Within transition-state theory on optB88-vdW//r²SCAN+rVV10, MoCl5 adsorbed on a full inhibitor layer of iodoethane (bound by EtI → C2H4* + I* + ½ H2; 2.7 per nm²) on bare W(110) surface (1.48 nm² supercell, gas pressure 10 Pa) (remark: not checked against measurements; it binds more strongly between the inhibitors; the adsorbed precursor is ionized, so this holds only at about one per cell; with estimated vibrations) is found to have a log10(equilibrium coverage) of the molecularly adsorbed species at 400 °C, as a fraction of sites and with reactions neglected of -2.0.